We ran r2SCAN, averaged at 300 K on BiI2Cl (Imm2) and found that its ⟨mh*⟩ is 1.40 m_0.
We ran r2SCAN, at 300 K with vibrations on ScHTe (P-6m2) and found that its vibrationally corrected r²SCAN volume at room temperature is 17.07 Å³ per atom.
When Li2TbTl (Fm-3m) (temperature: 300) is calculated with PBEsol, the undoped Seebeck coefficient at room temperature on which both scattering models agree is 0 μV/K.
When RaAuH2 (P4/mbm) is calculated with isotropic Eliashberg theory in PBEsol, the superconducting transition temperature from isotropic Eliashberg theory is 3.0 K.
We ran r2SCAN, of the electrons alone, at long wavelengths on Al2SiO5 (Imm2) and found that its index of refraction is 1.510 and its linear birefringence is 0.038. In experiments on Al2SiO5 (sillimanite, Pnma), the refractive index is 1.66 (at 589 nm) and the size of the birefringence is 0.02 (single crystal, at 589 nm).
When hafnium telluride (HfTe) (P-6m2) is calculated with r2SCAN, the total magnetic moment per atom is 0.00 μB/atom.
We ran r2SCAN on Sc3C2Cl (P-3m1) and found that its crystallographic density Dx is 3.58 g/cc, its ΔE vs. competing phases is -70 meV/atom and its cohesive energy (E_coh) is 5.96 eV/atom.
We ran the learned potential PET-MAD, at its own relaxed structure and not DFT's on intermetallic Zr11Ga5 (P1) and found that its MLIP-relaxed volume is 21.17 Å³ per atom, its MLFF-predicted E_form after MLFF relaxation is -0.380 eV/atom and its MLIP energy above competing phases (MLIP-relaxed structures) is 148 meV/atom.
When ThMgSn (I4/mmm) is calculated with PBEsol, the line resistivity at 8 nm linewidth and 300 K (square cross-section) is 36.8 micro-ohm cm.
When rhombohedral CsPbF3 is calculated with r2SCAN, the calculated band gap Eg is 4.08 eV.
We ran at 0 K, r2SCAN on AgGaSiSe4 (I-4) and found that its maximum clamped Pockels coefficient r^S is 5.17 pm/V, its highest clamped EO figure of merit n³r is 86.5 pm/V and its clamped n³r/ε in the optimal direction (ε parallel to the applied field) is 9.36 pm/V.
We ran r2SCAN on Ba4O3(O2) (I4mm) (remark: without LO-TO splitting) and found that its highest Γ-point phonon frequency is 932 cm^-1.
When ordered CrSe0.5S0.5 (C222) is calculated with r2SCAN, the crystallographic density Dx is 4.20 g/cc and the cohesive energy (E_coh) is 3.79 eV/atom.
We ran r2SCAN on Lu6YOs3 (P63mc) and found that its formation energy per atom is -0.26 eV/atom.
When intermetallic La2Mg (I4/mmm) is calculated with r2SCAN, the formation energy per atom is -0.09 eV/atom.
We ran r2SCAN with spin-orbit coupling on ordered WSe1.5S0.5 (P-6m2) and found that its r2SCAN+SOC band gap is 0.61 eV.
We ran r2SCAN with independent particles and r2SCAN's gap, at long wavelengths on rock-salt CsF (Fm-3m) (gap: own, wavelength: 589, thickness: 500) and found that its zero-frequency IPA refractive index n(0) is 1.56 and its static birefringence Δn (IPA) is 0.000. In the lab, it shows a refractive index of 1.48 (at 390 nm).
When PbInBr3 (Cmcm) is calculated with r2SCAN, the calculated band gap Eg is 2.43 eV.
We ran rev-vdW-DF2 on Se (Pbca) and found that its total magnetic moment per atom is 0.00 μB/atom.
We ran r2SCAN, from the Fermi surface on silver iridium sulfide (AgIr2S4) (Fd-3m) and found that its mean free-carrier plasma frequency ωpl is 2.09 eV.
We ran r2SCAN on double perovskite Sr2NdTaO6 and found that its electronic part of the relative permittivity (εel) is 4.11, its lowest optic-mode frequency ω_opt,min is 77 cm^-1, its maximum zone-center phonon frequency with LO-TO splitting is 780 cm^-1, its maximum refractive index n over all polarization directions is 2.03 and its largest principal Born effective charge of Ta is 6.93 e.
We ran phonons alone in r2SCAN, at 300 K on lithium palladium hydride (Li4PdH4) (I4/mmm) and found that its electronic mean free path ℓ at room temperature calculated with r²SCAN is 39.1 nm.
When IrTeI (C2/m) (temperature: 300) is calculated with Boltzmann equation in r2SCAN+rVV10, the orientation-averaged phonon thermal conductivity at room temperature from r²SCAN Boltzmann transport calculations is 10.19 W m⁻¹ K⁻¹.
We ran LDA on intermetallic V2MoRh9 (R3m) and found that its TD-DFT optical penetration depth δp at λ = 30.4 nm is 10.3 nm, its TD-DFT optical penetration depth δp at λ = 58.4 nm is 4.2 nm, its reflectivity at 30.4 nm (TDDFT) is 1.87 % and its reflectivity at 58.4 nm (TDDFT) is 27.4 %.